DFT results

Q: What does HISS give for a neutral missing Co atom in Co2In3 in P-3m1 (30-atom simulation cell)?
A: The average DOS within approximately ±0.4 eV of the Fermi level is 0.244 states/eV per atom, the spin polarization P close to the Fermi level is -22.35 % and the maximum atom-resolved spin moment is 1.926 μ_B.

Task: estimate the PET-OMat-S (machine-learned potential) result for SrPd2ZnAl in I-4m2.
Answer: stiffness matrix element C44 26.29 GPa, polycrystalline Poisson's ratio ν (Hill average) 0.381, longitudinal wave velocity of the polycrystalline aggregate 3.800 km/s, isotropic aggregate VS 1.665 km/s and elastic Debye temperature θD 204.5 K